Calculated properties

LDA+U run on Cs3CuF6 [P-1], at 6 GPa finished: net magnetization = 0.20 μ_B/atom
SCAN run on CoMo [Pm-3m] (remark: not the ground state) finished: net magnetization = 1.16 μ_B/atom
DFT (PBEsol) run on Nb2CrMn [Fm-3m], on the lattice of Nb2CrRu finished: net magnetization = 0.00 μ_B/atom
DFT-LDA run on WCr5 [Cmmm] (remark: doubtful: the run may have ended in a false, metastable or unconverged electronic or spin state) finished: net magnetization = 0.00 μ_B/atom
HSE06 hybrid DFT run on MoNi [P4/mmm], on the lattice of MoIr (remark: doubtful) finished: net magnetization = 0.43 μ_B/atom
HSE06+D3(BJ) run on ZrNb2ReS8 [P3m1], +1.6% biaxial strain in the (0001) plane, other dimensions held finished: net magnetization = 0.13 μ_B/atom
DFT-LDA run on Mn6GaSn2Si3 [Cmmm], at 4 GPa finished: net magnetization = 0.44 μ_B/atom
DFT (PBEsol) run on Ba2Cu2CoO2Se2 [I4/mmm] finished: net magnetization = 0.23 μ_B/atom
HSE06 hybrid DFT run on RbFeF6 [R-3m] finished: net magnetization = 0.38 μ_B/atom
DFT-LDA run on ScTi [P-6m2], 3 + 3 superlattice finished: net magnetization = 0.00 μ_B/atom
SCAN+rVV10 run on RbVI3 [P63/mmc] (remark: not the ground state) finished: net magnetization = 0.60 μ_B/atom
HSE06 hybrid DFT run on FeCd2 [Cmcm] finished: net magnetization = 0.97 μ_B/atom
r2SCANh run on Ca5VO6 [C2/m] (remark: not the ground state) finished: net magnetization = 0.25 μ_B/atom
r2SCAN meta-GGA run on Ba2MnZn2Sb2O2 [I4/mmm] finished: net magnetization = 0.55 μ_B/atom
DFT-LDA run on MgMoCl6 [R-3] finished: net magnetization = 0.25 μ_B/atom
DFT (PBEsol) run on GeCu2O4 [Fddd], +1% biaxial strain in the (110) plane (remark: doubtful: it relaxed to a cell whose proportions differ from the given one's by over 8%) finished: net magnetization = 0.00 μ_B/atom
DFT (PBEsol) run on Fe6Co3Ni [Amm2] finished: net magnetization = 2.07 μ_B/atom
HSE06 hybrid DFT run on MnFeZn4 [P4/mmm], +1.6% uniaxial strain along [100], other dimensions held finished: net magnetization = 1.18 μ_B/atom
WC run on Cu3Au-type VPt3, +1.5% uniaxial strain along [001] (remark: doubtful) finished: net magnetization = 0.32 μ_B/atom [lab value: unstrained VPt3 (Cu3Au type, Pm-3m): saturation moment per atom = 0.0253 μB (atomically ordered)]
HSE06 hybrid DFT run on 2H-VTe2, on the lattice of MoTe2 finished: net magnetization = 0.33 μ_B/atom
HSE06 hybrid DFT run on FeRh3Al2 [P4/mmm], +3% uniaxial strain along [100] finished: net magnetization = 0.76 μ_B/atom
OFR2 run on CrMn2Pd [Fm-3m] (remark: doubtful) finished: net magnetization = 1.23 μ_B/atom
TASK run on InGeCrF6 [P3], +0.75% uniaxial strain along [11-20] finished: net magnetization = 0.33 μ_B/atom
M06-SX run on TiPdNiGa [F-43m], on the lattice of TiPdNiAl finished: net magnetization = 0.00 μ_B/atom
DFT (PBEsol) run on Mg2LaGdSc4Pt4 [C2/m] finished: net magnetization = 0.61 μ_B/atom
HSE12 run on LaCoNiP2 [I-4m2], +2% biaxial strain in the (001) plane (remark: doubtful: it relaxed to a cell whose proportions differ from the given one's by over 8%) finished: net magnetization = 0.38 μ_B/atom
HSE06 hybrid DFT run on TiMoPt6 [P4/mmm] finished: net magnetization = 0.28 μ_B/atom
PBEsol+SOC run on Co4AlIn2Ge [Pmmm], +4.5% biaxial strain in the (001) plane finished: net magnetization = 0.24 μ_B/atom
HSE06 hybrid DFT run on AuNiO2 [P63/mmc], on the lattice of AuRhO2 finished: net magnetization = 0.25 μ_B/atom
r2SCAN+SOC run on SrMn2Sb2 [P-3m1], -2% biaxial strain in the (0001) plane (remark: not the ground state) finished: net magnetization = 1.69 μ_B/atom
MS-PBEl run on PdNi2Ga [P4/mmm], +1.6% biaxial strain in the (110) plane finished: net magnetization = 0.25 μ_B/atom
rev-vdW-DF2 run on MnCu8 [I4/mmm] (remark: not the ground state) finished: net magnetization = 0.44 μ_B/atom